DFT results

ordered Mg0.75Cd0.25O (space group Pm-3m) was studied in PBEsol, where its a-axis lattice constant equals 4.395 Å. AlIn2GaPAs3 (space group Pm) was studied in RPBE+D3 (remark: doubtful: it includes the strain energy of another functional's geometry), where its In3GaPAs3–Al3GaPAs3 mixing energy (Pm endmembers as reference) equals 6.115 meV per atom. Within HSE06, substitutional lead on the strontium site (Pb_Sr) in Sr2HfRuO6 (space group I4/m) (1 in 6) is found to have a cell spin magnetic moment of 6 μ_B and a largest local spin magnetic moment μ_spin of 1.179 μ_B. Within PET-OMat-S (machine-learned potential), ordered Hf2.5Zr0.5N4 (space group R-3m) is found to have a G_Hill of 78.74 GPa, a VRH Young's modulus of 209.6 GPa, a highest Γ-point phonon frequency of the simulation cell of 786.0 1/cm, a Hf3N4–Zr3N4 mixing energy (Fd-3m endmembers as reference) of 4.985 meV per atom, a ν (Hill average) of 0.331 and a polycrystalline longitudinal elastic wave velocity vl of 5.664 km/s. The (100) surface of SnPtTe4 (space group C2/m) (21.9 Å film) was studied in PBEsol, where its DOS near EF (about ±0.2 eV) equals 0.409 states/eV per atom. Substitutional tungsten on the molybdenum site (W_Mo) in MoAl5 (space group R-3c) (12.5% W) was studied in rev-vdW-DF2, where its DOS near EF (about ±0.4 eV) equals 0.245 states/eV per atom. TiGeSi2N4O2 (space group P1) was studied in r2SCAN+D3(BJ)-ATM, where its volume equals 13 Å^3/atom. Within r2SCAN+D3(BJ), an atomically thin sheet of CuInTe2 (space group P-4m2) (2 layers) is found to have an electron affinity χ of 3.9 eV. SnSiGe4N8 (space group C2/m) was studied in r2SCAN+D3(BJ), where its directional harmonic mean hole mass ⟨1/mh*⟩⁻¹ equals 0.778 m_e. Within PBEsol, Th2Al (space group I4/mcm) is found to have a volume of 27 Å^3/atom. A neutral F vacancy (site 3 of 4) in Mn3NiF8 (space group P2/m) (24-atom cell) was studied in PBEsol, where its calculated occupied-unoccupied gap equals 0.132 eV. An atomically thin sheet of GaTe (space group R3m) (4 layers) was studied in PET-OMat-S+D3(BJ) (machine-learned potential), where its cleavage energy equals 0.3 J/m². TiSiO4 (space group Cmmm) was studied in PBEsol, where its bulk modulus equals 257 GPa. Within PBE, the (1 1 0) surface plane of Heusler VCo2Sn (6.4 Å film) is found to have a magnetic moment of 0.3 μ_B/atom. Within LDA, the (1 0 0) surface plane of Co2ZrSi2 (space group I4/mmm) (5.6 Å film) (remark: doubtful: it includes the strain energy of another functional's geometry) is found to have a surface energy σ of 3.0 J/m². Within r2SCAN, neutral aluminum on the cobalt site (Al_Co) in CoAl (space group P2_13) (32-atom cell) (remark: doubtful: the average over energy may be far from the value at the Fermi level itself, and can even change the other way) is found to have a DOS near EF (about ±0.4 eV) of 0.596 states/eV per atom. The (1 1 0) surface plane of half-Heusler ScAuSn (4.5 Å film) was studied in PBE (remark: doubtful: it includes the strain energy of another functional's geometry), where its surface energy σ equals 1.1 J/m². Substitutional phosphorus on the carbon site (P_C) in Ag2Mg2CO (space group R3m) (under -0.8% of biaxial strain in the (0001) plane (on the ordered crystal's own axes), 1 in 4) was studied in PBE, where its DOS near EF (about ±0.4 eV) equals 0.247 states/eV per atom. Within LDA, a sheet of FeSe (space group P4/nmm) (2 layers) (remark: doubtful) is found to have a DOS near EF (about ±0.2 eV) of 0.716 states/eV per atom. An atomically thin sheet of ScSbSe2Te (space group R3m) (3 layers) was studied in PBE+D3(BJ), where its average nearest-neighbour interatomic distance equals 2.798 Å, its vertical distance between the top and bottom atoms equals 25.98 Å and its mean layer spacing equals 9.598 Å. The (1 0 0) surface plane of Ga2AlSb3 (space group Imm2) (8.7 Å film) was studied in PBEsol, where its surface energy σ equals 0.6 J/m². A neutral Ru vacancy in Ru (space group Fm-3m) (27-atom cell, from the pure elements) was studied in PBE (remark: doubtful: it includes the strain energy of another functional's geometry), where its E_f equals 2.1 eV. TaV3Zr4C4N4 (space group P3m1) was studied in SevenNet-l3i5 (machine-learned potential), where its volume equals 11 Å^3/atom. Within PBEsol, a (010)-oriented film of PdNiSi2 (about 11 Å thick (on the ordered crystal's own axes), with Ge for the outermost Si) is found to have an average nearest-neighbour interatomic distance of 2.358 Å, a vertical distance between the top and bottom atoms of 9.976 Å and a separation between a replacement atom and the closest atom in the rest of the thin film of 2.361 Å. TaZrTe4 (space group P2/m) was studied in vdW-DF-cx, where its E_form equals -0.6 eV atom⁻¹. Na2Li2Ta3NbO12 (space group R3) was studied in PBE0, where its calculated E_gap equals 5.6 eV. ordered AlP0.5Sb0.5 (space group P-4m2) was studied in PW91, where its calculated max. energy gap near EF equals 0.647 eV and its calculated occupied-unoccupied gap equals 0.647 eV. The (100) surface of Pt2GeSi (space group Pmn21) (7.3 Å film) was studied in LDA, where its work function φ equals 5.1 eV. Substitutional boron on the germanium site (B_Ge) (site 3 of 4) in Ge2Si (space group P-1) (1 in 16) was studied in PBE (remark: doubtful), where its substitution energy E_sub equals 1.0 eV. Substitutional gallium on the zinc site (Ga_Zn) in ordered Mg0.5Zn0.5O (space group R-3m) (1 in 8) was studied in r2SCAN, where its a-axis lattice constant equals 3.012 Å, its c lattice constant equals 29.49 Å, its mean distance between the dopant and its 6 nearest neighbours equals 2.064 Å and its volumetric strain based on volume per atom equals 1.552 %. Within PBEsol, the (1 0 0) surface plane of Ga2AlP2As (space group I-4m2) (3.9 Å film) is found to have an average nearest-neighbour interatomic distance of 2.312 Å, a geometric slab thickness excluding atomic radii of 3.221 Å and a shortest interatomic contact of 2.283 Å. Within PBEsol, a neutral In-on-Al antisite (site 1 of 2) in In2GaAl2N5 (space group R3m) (30-atom cell, from the pure elements) is found to have an E_f of 2.7 eV.